First-principles data

According to transition-state theory on rev-vdW-DF2//r2SCAN+rVV10, the reaction O-[C3H9Si]* + HfCp2Me2 → O-Hf(C5H5)2Me* + [C3H9Si]Me (HfCp2Me2 = bis(cyclopentadienyl)dimethylhafnium) at a full inhibitor layer of (dimethylamino)trimethylsilane (bound by SiMe3(NMe2) + H* → SiC3H9* + C2H7N; 2.8 per nm²), less one molecule per cell, on amorphous SiO$_2$ surface bearing 4.1 OH groups per nm² (1.45 nm² cell, gas at 10 Pa) (remark: not checked against measurements; an unconfirmed saddle; one patch of a glass that a learned potential made; the separated products may be too high; the slab has a lower form; with estimated vibrations) has a log10(net TOF / s⁻¹) at 150 °C, without competing reactions of -18.6, a log10(net TOF / s⁻¹) at 250 °C, without competing reactions of -15.5 and a log10(net TOF / s⁻¹) at 350 °C, without competing reactions of -13.4.

According to transition-state theory on r2SCAN+rVV10, the reaction aniline → C6H7N* (in which its C bonds to the surface's O) on Ru(0001), with a quarter layer of O in hcp hollows (2×2) (1.01 nm² cell, gas at 10 Pa) (remark: this method missed its lab check on sticking probabilities; the product can fall back, so it assumes a further step that takes 1 s; with estimated vibrations) has a log10(net TOF / s⁻¹) at 150 °C, without competing reactions of -1.0, a log10(net TOF / s⁻¹) at 250 °C, without competing reactions of 0.6, a log10(net TOF / s⁻¹) at 350 °C, without competing reactions of 0.1 and a log10(net TOF / s⁻¹) at 450 °C, without competing reactions of -1.7.

At the transition-state theory on HSE06-D3(BJ)//r2SCAN+rVV10 level, the reaction Mo(CO)6 → MoC6O6(NH2)* (in which the surface's Si-N bond parts, with what it took from the surface in brackets) at a full inhibitor layer of butanal (bound by butanal → C4H8O*; 0.9 per nm²) on amorphous Si$_3$N$_4$ film surface with NH$_2$ and NH site densities of 4.3 and 4.3 nm⁻², respectively (1.16 nm² cell, gas at 10 Pa) (remark: not checked against measurements; from a constrained structure, not a true saddle; its edge-sharing tetrahedra may be unusually reactive; one patch of a glass that a learned potential made; the product can fall back, so it assumes a further step that takes 1 s; the slab has a lower form; with estimated vibrations) shows a log10(net TOF / s⁻¹) at 150 °C, without competing reactions of -10.3, a log10(net TOF / s⁻¹) at 250 °C, without competing reactions of -8.5 and a log10(net TOF / s⁻¹) at 350 °C, without competing reactions of -8.4.